Crystal & Symmetry & Case & Theory & Remark & Electron band mass [mₑ] \\
\hline
LaZrSbO$_{6}$ & P312 & - & r2SCAN meta-GGA & - & 0.59 \\
W$_{2}$MoSe$_{6}$ & P$\bar{6}$m2 & at 0.5 GPa & mTASK & - & 0.71 \\
Sc3SbIn2F14 & Imm2 & - & r2SCAN meta-GGA & doubtful & 3.97 \\
stibnite antimony trisulfide & Pnma & +1.5% biaxial strain in the (100) plane & rev-vdW-DF2 & - & 0.47 \\